Calculated properties

Co2VTe3 (P2_1/m) by r²SCAN+rVV10 => E_form -0.2 eV atom⁻¹
Ra2MgBi2 (Ibam) by r²SCAN+rVV10 => E_form -0.9 eV atom⁻¹
LaRhPtGa2 (P4/nmm) by r²SCAN => E_form -0.9 eV atom⁻¹
C15H16N2OS (P21) by r²SCAN+rVV10 => E_form 0.0 eV atom⁻¹